According to DFT-PBEsol, the platinum silver hydride PtAg$_{2}$H$_{2}$ (space group Immm) ([010] axis strained uniaxially by +0.75%) has a maximum first-shell bond length around platinum of 1.680 Å and a ⟨ε$_{⊥}$⟩ of -0.289 %.
According to DFT-PBE, Fe$_{3}$CoPt$_{4}$ intermetallic (space group C2/m) ([001] axis strained uniaxially by +1%) has a maximum first-shell bond length around platinum of 2.727 Å and a ⟨ε$_{⊥}$⟩ of -0.279 %.
At the DFT-PBE level, ordered PtSi$_{0.5}$Ge$_{0.5}$ (space group Pmc2$_{1}$) (ε$_{biax}$ = +0.5% in the (001) plane) shows a maximum first-shell bond length around platinum of 3.003 Å and a strain component in the direction normal to (001) of -0.498 %.
According to DFT (r2SCAN), ordered PtGe$_{0.25}$Si$_{0.75}$ (space group Cmc2$_{1}$) (ε$_{biax}$ = +1% in the (001) plane) has a maximum first-shell bond length around platinum of 3.072 Å and a strain component in the direction normal to (001) of -0.936 %.
According to DFT-PBEsol, Fe$_{3}$PtNi$_{8}$ intermetallic (space group Pmmm) (ε$_{biax}$ = +3% in the (001) plane) has a maximum first-shell bond length around platinum of 2.581 Å and a strain component in the direction normal to (001) of -3.632 %.
According to DFT-PBEsol, the titanium platinum silicide TiPtSi (space group Pnma) (ε$_{biax}$ = -4.5% in the (001) plane) has a maximum first-shell bond length around platinum of 3.113 Å and a strain component in the direction normal to (001) of 3.866 %.
According to DFT-PBEsol, Pt$_{2}$Pb$_{7}$Sn intermetallic (space group Cm) (ε$_{biax}$ = -0.5% in the (001) plane) has a maximum first-shell bond length around platinum of 2.940 Å and a strain component in the direction normal to (001) of 0.466 %.
At the DFT-PBEsol level, FePt$_{2}$Mn intermetallic (space group Pmmm) ([010] axis strained uniaxially by -2%) shows a maximum first-shell bond length around platinum of 2.772 Å and a ⟨ε$_{⊥}$⟩ of 0.775 %.
According to DFT-PBE, Pt$_{3}$Se$_{4}$Te$_{2}$ (space group C2/m) (P = 1 GPa) has a maximum first-shell bond length around platinum of 2.677 Å and a (V − V$_{0}$)/V$_{0}$ of -3.724 %.
According to PBE+D3(BJ), the hafnium platinum selenide HfPtSe$_{4}$ (space group P2/m) (ε$_{biax}$ = +1.6% in the (100) plane) has a maximum first-shell bond length around platinum of 2.583 Å and a strain component in the direction normal to (100) of -1.548 %.
According to DFT-PBE, Sr2PtPd3As4 (space group Cm) (+1.2% biaxial strain in the (001) plane) has a maximum first-shell bond length around platinum of 2.624 Å and a strain component in the direction normal to (001) of -0.981 %.
At the PBE+D3(BJ) level, ordered PtS$_{0.5}$SeTe$_{0.5}$ (space group Pm) (ε$_{biax}$ = -1.2% in the (100) plane) shows a maximum first-shell bond length around platinum of 2.668 Å and a strain component in the direction normal to (100) of 1.843 %.
At the DFT-PBEsol level, PtNi3GeSi3 (space group Pm) (+0.5% biaxial strain in the (001) plane) shows a maximum first-shell bond length around platinum of 2.820 Å and a strain component in the direction normal to (001) of -0.538 %.
According to DFT-PBEsol, Pt10HgPbSi2 (space group Pmmm) (-1.5% biaxial strain in the (100) plane) has a maximum first-shell bond length around platinum of 2.926 Å and a strain component in the direction normal to (100) of 1.958 %.
According to DFT-PBE, the platinum nickel silicide PtNiSi$_{2}$ (space group Pmn2$_{1}$) (ε$_{biax}$ = -3% in the (001) plane) has a maximum first-shell bond length around platinum of 2.870 Å and a strain component in the direction normal to (001) of 3.191 %.
According to DFT-PBE, the platinum nickel silicide PtNi$_{3}$Si$_{4}$ (space group Pm) (P = 5 GPa) has a maximum first-shell bond length around platinum of 2.758 Å and a (V − V$_{0}$)/V$_{0}$ of -2.763 %.